Computed values

Q: What does r2SCAN give for BaCuZnGa2 (I-4m2)?
A: The cell volume per atom is 21 Å³ per atom.

Task: estimate the HSEsol+SOC result for SnCuBa (P63/mmc).
Answer: cell volume per atom 30 Å³ per atom

Task: estimate the r2SCAN result for Al2GaP3 (P3m1) (under 2 GPa pressure).
Answer: minimum optical phonon frequency ω_min at the Γ point (imaginary modes negative) 85.91 cm-1, average lattice thermal conductivity at 300 K 56.63 W/mK, phonon thermal conductivity κ_ph in the plane normal to c at 300 K 64.48 W/mK, κ_ph ∥ c at 300 K 40.93 W/mK and isotropic average of the lattice thermal conductivity tensor at 300 K in the absence of isotopic disorder 58.10 W/mK

Q: What does HSE06 give for Ga2Cu2Te3Se (C2) (remark: doubtful: it includes the strain energy of another functional's geometry)?
A: The formation energy referenced to the I-42d phases of CuGaSe2 and CuGaTe2 is 11.08 meV/atom.

Task: estimate the PBEsol result for Mo3Ti (P4/mmm).
Answer: cell volume per atom 15 Å³ per atom

Task: estimate the PBEsol result for Ga3As3Te4Se2 (P-1).
Answer: heat of formation -0.1 eV atom⁻¹

Q: What does r2SCAN give for InCd2NaS4 (I-42m)?
A: The heat of formation is -0.9 eV atom⁻¹.

Q: What does MACE-MPA-0 (machine-learned potential) give for HfAg2Cs2SeS3 (P1)?
A: The heat of formation is -1.1 eV atom⁻¹.